Simulation summary

## Sr2HfTiO6 in P4/mmm
r2SCAN results
remark: doubtful: it includes the strain energy of another functional's geometry
formation energy: -3.6 eV/atom

## Ti-Pd-Hg compound TiPd2Hg in Fm-3m
PBEsol results
formation energy: -0.4 eV/atom

## Ca5Ge3H in I4/mcm
PET-OMAD-S (machine-learned potential) results
formation energy: -0.7 eV/atom

## yttrium gallium nitride (YGaN2) in P-3m1
PBEsol results
formation energy: -0.9 eV/atom

## iridium mercury oxide (Ir2Hg2O7) in Fd-3m
r2SCAN+rVV10 results
remark: doubtful: it includes the strain energy of another functional's geometry
formation energy: -0.7 eV/atom

## ordered Cd0.5Mg0.5Te0.875Se0.125 in P3m1
PBEsol results
formation energy: -0.6 eV/atom

## B2 cobalt aluminide in Pm-3m
PBEsol results
formation energy: -0.6 eV/atom
lab value: formation enthalpy = -108.4 kJ/mol (B2)

## lutetium indium gallium oxide (LuIn2GaO6) in R3
r2SCAN results
formation energy: -2.4 eV/atom

## barium titanium tin oxide (Ba2TiSnO6) in P4/mmm
PBE results
formation energy: -2.6 eV/atom

## orthorhombic lanthanum dititanate in Cmc2_1
PBE results
remark: doubtful: it includes the strain energy of another functional's geometry
formation energy: -3.3 eV/atom

## Tb-Ni-Sn compound TbNiSn3 in Pm-3m
PBE results
formation energy: -0.2 eV/atom

## ZrSi3C2Ge2 in Cm
PBE results
remark: doubtful: it includes the strain energy of another functional's geometry
formation energy: 0.0 eV/atom

## ordered Ta0.25Nb0.75O2 in C2/m
r2SCAN results
remark: doubtful: it includes the strain energy of another functional's geometry
formation energy: -2.8 eV/atom

## In3GaN4 in P3m1
PBE+D3(BJ) results
remark: doubtful: it includes the strain energy of another functional's geometry
formation energy: 0.0 eV/atom

## D022 VNi3
PBE results
remark: doubtful: it includes the strain energy of another functional's geometry
formation energy: -0.2 eV/atom

## potassium lanthanum tin oxide (KLaSn2O6) in P4/mmm
SevenNet-0 (machine-learned potential) results
formation energy: -2.1 eV/atom

## LiAgGa2S4 in I-42m
PBEsol+D3 results
remark: doubtful: it includes the strain energy of another functional's geometry
formation energy: -0.9 eV/atom

## ScSbTe3 in P3m1
r2SCAN+D3(BJ) results
formation energy: -0.6 eV/atom

## ordered Hf0.5Zr0.5GeO4 in I-4m2
PBE results
remark: doubtful: it includes the strain energy of another functional's geometry
formation energy: -2.5 eV/atom

## Al-Cu compound AlCu in P6_3/mmc
PBE results
formation energy: -0.1 eV/atom
lab value: AlCu (C2/m): formation enthalpy = -9.8 kcal/mol (298 K)

## BaMgOS in R3m
PBE results
formation energy: -2.0 eV/atom

## ordered Hf0.25Ti0.75O2 in Pmmm
r2SCAN results
formation energy: -3.5 eV/atom

## hafnium tantalum niobium carbide (HfTa2NbC4) in P2/m
MS2 results
remark: doubtful: it includes the strain energy of another functional's geometry
formation energy: -0.7 eV/atom

## ordered Ga0.875Al0.125Sb in P-4m2
PBE results
remark: doubtful: it includes the strain energy of another functional's geometry
formation energy: -0.2 eV/atom

## TaTi3Si3Ge in Pm
AM05 results
remark: doubtful: it includes the strain energy of another functional's geometry
formation energy: -0.5 eV/atom

## Ti4CN3 in Cmmm
PBE results
formation energy: -1.6 eV/atom

## TiAl in R-3m
LDA results
formation energy: -0.2 eV/atom
lab value: TiAl (P4/mmm): formation enthalpy = -75 kJ/mol, or -0.389 eV/atom (298 K)

## ZrSe2 in P42/nmc
PBE+D3(BJ) results
formation energy: -1.1 eV/atom

## strontium zirconium lanthanum oxide (Sr2ZrLaO6) in Fm-3m
MACE-MPA-0 (machine-learned potential) results
formation energy: -3.0 eV/atom

## FeCoPtPd in Pmmm
LDA results
remark: doubtful: it includes the strain energy of another functional's geometry
formation energy: -0.1 eV/atom

## lead mercury sulfide (PbHgS2) in P-6m2
r2SCAN+rVV10 results
formation energy: -0.2 eV/atom

## Sr2Ti2Bi2OF2 in I4/mmm
r2SCAN results
formation energy: -2.4 eV/atom